diamond cubic Si (Fd-3m), S on Si's site next to a vacancy of Si, charge +1, spin 1/2, about Cs symmetry, nucleus: Si with 3 Si at 2.34 Å, with the most spin / HSE06 (remark: the isotropic part lacks core polarization) / smallest-magnitude principal value of the ²⁹Si hyperfine tensor -244 MHz / ²⁹Si principal hyperfine coupling constant (intermediate in magnitude) -244 MHz / ²⁹Si HF tensor principal value A_ii (largest in magnitude) -415 MHz